First-principles data

crystal & case & functional & remark & log10 k$_{fwd}$ (k$_{fwd}$ in s⁻¹, adsorbed reactant) at 250 °C \\
\hline
amorphous SiO$_2$ film surface with an areal OH density of 4.1/nm² & reaction O-[C4H12NSi]* + AlMe2(OiPr) → O-AlMe(OiPr)* + [C4H12NSi]Me (AlMe2(OiPr) = isopropoxodimethylaluminium) at a full inhibitor layer of bis(dimethylamino)dimethylsilane (bound by SiMe2(NMe2)2 + H* → SiC4H12N* + C2H7N; 2.1 per nm²), less one molecule per cell,, 1.45 nm² cell, gas at 10 Pa & transition-state theory on optB88-vdW//r2SCAN+rVV10 & not checked against measurements; one patch of a glass that a learned potential made; the reference layer relaxed to a lower form; the slab has a lower form; with estimated vibrations & -9.5 \\
hydroxylated m-ZrO$_2$($\bar{1}$11) slab carrying 4.5 bridging OH per nm² & reaction O-H* + Ru(EtCp)2 → O-Ru(EtCp)* + EtCpH (Ru(EtCp)2 = bis(ethylcyclopentadienyl)ruthenium) at a full inhibitor layer of butylphosphonic acid (bound by BuPO3H2 + OH* → PC4H10O3* + H2O; 4.5 per nm²), 1.33 nm² cell, gas at 10 Pa & transition-state theory on ωB97M-V//r2SCAN+rVV10 & not checked against measurements; from a constrained structure, not a true saddle; the reference layer relaxed to a lower form; with estimated vibrations & -86.3 \\